Computed values

Formula; Method; Largest local moment [μ_B]; Saturation magnetisation μ_0M_s [T]; min(E_non-FM) − EFM [meV per magnetic atom]
β-NiNb₂O₆; r2SCAN+U; 1.70; 0.00; -4